{"formula": "BiNi2TiO6", "sg": "Pbcn", "xc": "r2SCAN+U+rVV10", "formation energy from the elements [eV per atom]": -1.76}
{"formula": "Ag2NaF6", "sg": "C2/c", "xc": "DFT (r2SCAN)", "formation energy from the elements [eV per atom]": -1.64}
{"formula": "Fe17O24", "sg": "Pm", "xc": "r2SCAN+U", "formation energy from the elements [eV per atom]": -1.62}
{"formula": "Mn2CsSbBr2", "sg": "Cmcm", "xc": "DFT (r2SCAN)", "formation energy from the elements [eV per atom]": -1.01}
{"formula": "CrVTe4", "sg": "P21/c", "xc": "r2SCAN+rVV10", "formation energy from the elements [eV per atom]": -0.43}
{"formula": "ScBiTe3", "sg": "C2/m", "xc": "r2SCAN+rVV10", "formation energy from the elements [eV per atom]": -0.82}
{"formula": "Pt2S5", "sg": "P21/m", "case": "ISPIN = 1", "xc": "r2SCAN+rVV10", "formation energy from the elements [eV per atom]": -0.39}
{"formula": "SnSrC", "sg": "P63/mmc", "xc": "DFT (r2SCAN)", "formation energy from the elements [eV per atom]": -0.29}
{"formula": "PdCoSi", "sg": "P-62m", "xc": "DFT (r2SCAN)", "formation energy from the elements [eV per atom]": -0.42}
{"formula": "InGeSbO6", "sg": "P312", "xc": "DFT (r2SCAN)", "formation energy from the elements [eV per atom]": -1.74}
{"formula": "Mg3BiO5", "sg": "P-1", "case": "ISPIN = 1", "xc": "r2SCAN+rVV10", "formation energy from the elements [eV per atom]": -2.33}
{"formula": "LaMnNi2", "sg": "Cmcm", "xc": "DFT (r2SCAN)", "formation energy from the elements [eV per atom]": -0.17}
{"formula": "Ti3BO", "sg": "Pnma", "xc": "DFT (PBEsol)", "formation energy from the elements [eV per atom]": -1.50}
{"formula": "BaSrCu2S3", "sg": "C2/c", "xc": "DFT (r2SCAN)", "formation energy from the elements [eV per atom]": -1.49}
{"formula": "SnZrN2", "sg": "R3m", "xc": "r2SCAN+rVV10", "formation energy from the elements [eV per atom]": -0.82}
{"formula": "RaSnWO6", "sg": "Pc", "xc": "DFT (r2SCAN)", "formation energy from the elements [eV per atom]": -2.44}
{"formula": "AgPdFe2", "sg": "P4/nmm", "xc": "DFT (r2SCAN)", "formation energy from the elements [eV per atom]": -0.08}
{"formula": "FeCsO2", "sg": "P213", "xc": "hybrid DFT (HSE06)", "formation energy from the elements [eV per atom]": -1.74}
{"formula": "Pt2CoTe4", "sg": "P3m1", "xc": "r2SCAN+rVV10", "formation energy from the elements [eV per atom]": -0.35}
{"formula": "Cu5TeS4", "sg": "Pc", "xc": "r2SCAN+rVV10", "formation energy from the elements [eV per atom]": -0.24}
{"formula": "Cu2Ta2Se5", "sg": "P2", "xc": "r2SCAN+rVV10", "formation energy from the elements [eV per atom]": -0.66}
{"formula": "CdTe", "sg": "P42/mnm", "experiment": "CdTe (F-43m): formation enthalpy = -92.5 kJ/mol (single crystal, 298 K)", "xc": "HSE06+D3", "formation energy from the elements [eV per atom]": -0.40}
{"formula": "V2NdBaO6", "sg": "P4/mmm", "xc": "DFT (r2SCAN)", "formation energy from the elements [eV per atom]": -3.11}
{"formula": "TiNi2O4", "sg": "Fd-3m", "xc": "r2SCAN+U", "formation energy from the elements [eV per atom]": -2.12}
{"formula": "Ag2TiNbS4", "sg": "Pc", "xc": "r2SCAN+rVV10", "formation energy from the elements [eV per atom]": -1.03}
{"formula": "LaCa3Sb3", "sg": "R3c", "xc": "r2SCAN+rVV10", "formation energy from the elements [eV per atom]": -1.32}
{"formula": "In2GeSe5", "sg": "R-3m", "xc": "r2SCAN+rVV10", "formation energy from the elements [eV per atom]": -0.31}
{"formula": "Sn3FeCa", "sg": "Pm-3n", "xc": "DFT (r2SCAN)", "formation energy from the elements [eV per atom]": -0.18}
{"formula": "KCu2Cl4F", "sg": "P21/c", "xc": "DFT (r2SCAN)", "formation energy from the elements [eV per atom]": -1.33}
{"formula": "Si3O4N2H2", "sg": "I-42d", "xc": "r2SCAN+rVV10", "formation energy from the elements [eV per atom]": -2.01}
{"formula": "Ca3CTe", "sg": "C2/m", "xc": "DFT (r2SCAN)", "formation energy from the elements [eV per atom]": -0.79}
{"formula": "ZrY2GeTe6", "sg": "C2", "xc": "r2SCAN+rVV10", "formation energy from the elements [eV per atom]": -1.12}